We ran PBEsol on HfN2Sc [P4/mmm, no. 123] and found that its ρλ figure of merit for basal-plane transport is 10.16 10⁻¹⁶ Ω m² and its ρ0 × λ (∥ c) is 10.68 10⁻¹⁶ Ω m².
We ran revTPSS on CuPt-type AgPd and found that its ρλ figure of merit for basal-plane transport is 7.890 10⁻¹⁶ Ω m² and its ρ0 × λ (∥ c) is 13.70 10⁻¹⁶ Ω m².
We ran PBEsol on BaCo2Si2 [I4/mmm, no. 139] and found that its ρλ figure of merit for basal-plane transport is 28.68 10⁻¹⁶ Ω m², its ρ0 × λ (∥ c) is 17.78 10⁻¹⁶ Ω m², its Poisson's ratio νH in the Hill approximation is 0.230, its longitudinal sound speed in the polycrystalline material is 5.036 km/s, its transverse acoustic velocity vT in polycrystalline form is 2.984 km/s and its elastic-constant Debye temperature TD is 375.9 K.
We ran r²SCAN on AlCV2 [R-3m, no. 166] (cell parameters taken from V2CSn) and found that its ρλ figure of merit for basal-plane transport is 10.08 10⁻¹⁶ Ω m² and its ρ0 × λ (∥ c) is 11.66 10⁻¹⁶ Ω m².
When AuZr3 [P4/mmm, no. 123] is calculated with PBEsol, the ρλ figure of merit for basal-plane transport is 15.98 10⁻¹⁶ Ω m² and the ρ0 × λ (∥ c) is 25.16 10⁻¹⁶ Ω m².
We ran PBEsol on CGa3 [R-3m, no. 166] and found that its ρλ figure of merit for basal-plane transport is 10.14 10⁻¹⁶ Ω m² and its ρ0 × λ (∥ c) is 7.812 10⁻¹⁶ Ω m².
When Cd2Y [P6/mmm, no. 191] is calculated with r²SCAN, the ρλ figure of merit for basal-plane transport is 14.88 10⁻¹⁶ Ω m² and the ρ0 × λ (∥ c) is 7.894 10⁻¹⁶ Ω m².
We ran PBEsol on B2 RuAl [Pm-3m] (-3.6% uniaxial strain along [001], other dimensions held) and found that its ρλ figure of merit for basal-plane transport is 5.578 10⁻¹⁶ Ω m², its ρ0 × λ (∥ c) is 5.049 10⁻¹⁶ Ω m², its strain energy per atom is 19.84 meV atom⁻¹ and its uniaxial stress (+ tensile, − compressive) is -14.12 GPa.
When BaGeP [P-6m2] is calculated with PBEsol, the ρλ figure of merit for basal-plane transport is 13.65 10⁻¹⁶ Ω m² and the ρ0 × λ (∥ c) is 25.32 10⁻¹⁶ Ω m².
We ran r²SCAN on CHfNTi [R3m, no. 160] and found that its ρλ figure of merit for basal-plane transport is 9.710 10⁻¹⁶ Ω m² and its ρ0 × λ (∥ c) is 9.694 10⁻¹⁶ Ω m².
We ran BEEF-vdW on δ′-NNb and found that its ρλ figure of merit for basal-plane transport is 26.88 10⁻¹⁶ Ω m² and its ρ0 × λ (∥ c) is 18.75 10⁻¹⁶ Ω m².
When Al4CuMo [R-3m, no. 166] is calculated with PBEsol, the ρλ figure of merit for basal-plane transport is 15.78 10⁻¹⁶ Ω m², the ρ0 × λ (∥ c) is 14.64 10⁻¹⁶ Ω m², the Poisson's ratio νH in the Hill approximation is 0.381, the longitudinal sound speed in the polycrystalline material is 5.740 km/s, the transverse acoustic velocity vT in polycrystalline form is 2.517 km/s and the elastic-constant Debye temperature TD is 331.6 K.